Calculated properties

LAK on r2SCAN geometries predicts that an O atom (bonded to 1 In, 1 Ga and 1 Zn; 3.82 Å from the defect) at interstitial H (charge -1; as H on metal; nearest metals Ga at 1.6 Å, Ga at 2.1 Å, Zn at 3.3 Å, In at 3.3 Å and Ga at 3.3 Å) in amorphous-phase InGaZnO4 (remark: such values missed their lab check; a learned potential made the glass; usually not the lowest form at this charge) has a nuclear quadrupole coupling constant C_Q of ¹⁷O of 3.35 MHz.